{"compound": "Ru (ruthenium metal)", "space_group": "P6_3/mmc", "system": "Sc diffusion via vacancies, substituting for Ru, as a complex with a vacant Ru site", "method": "RPBE on r2SCAN geometries", "remark": "the same calculation in r2SCAN missed its lab check on differences between solutes", "Q with thermal equilibrium vacancies [eV]": 4.34, "Q at fixed vacancy concentration [eV]": 1.69}
{"compound": "post-reactive complex for ReCl5 + SiH2I2 → ReCl4I + SiH2ClI (ligand exchange, gas phase)", "system": "triplet electronic state", "method": "PBE0-D3(BJ)//ωB97X-D3(BJ)", "remark": "not checked against measurements; strong spin-orbit coupling is left out", "enthalpy relative to the separated reactants at 298 K [kJ mol⁻¹]": -43.4}